Crystal, Symmetry, Functional, G [GPa], E-modulus [GPa], measured
zinc blende magnesium selenide, -, r2SCAN+rVV10, 17, 46, -
Be2SiO4 (beryllium orthosilicate), P21/m, DFT-r2SCAN, 67.7, 153, "Be2SiO4 (phenacite, R-3): shear modulus = 98.9 GPa (single crystal, 298 K, isotropic average)"